Calculated properties

We ran HSE06 hybrid DFT on substitutional defect Rh_Pt in an unsupported 1T-PtSe$_2$ sheet one monolayer thick (remark: r2SCAN+rVV10 and HSE06 give different structures; such sites, shapes and spins missed their lab check) and found that its d$_{NN}$(Rh–Se), q = +1 is 2.50 Å and its Q$_B$(Rh) at q = +1 is 0.27 e.